Calculated properties

With r2SCAN+rVV10, we obtain for the reaction [CH3S]* + Ru(tmm)(CO)3 → [CH3S]Ru(tmm)(CO)2* + CO (Ru(tmm)(CO)3 = tricarbonyl(trimethylenemethane)ruthenium) at a full inhibitor layer of methanethiol (bound by MeSH → CH3S* + ½ H2; 6.1 per nm²) on Cu (111), bare (cell footprint 1.48 nm²) (remark: an unconfirmed saddle) an interatomic distance between the reacting ruthenium and sulfur atoms at the transition state of 3.29 Å and an interatomic distance between the reacting ruthenium and carbon atoms at the transition state of 2.81 Å.